{"compound": "tetragonal Ta4N3", "space_group": "#139", "method": "DFT-HSE06", "electronic density of states near the Fermi level (within about 0.2 eV) [states/eV per atom]": 0.231}
{"compound": "trigonal Zr2TaSiC4", "space_group": "#156", "system": "+3% biaxial strain in the (11-20) plane, other dimensions held", "method": "DFT-HSE06", "computed Eg [eV]": 0.00}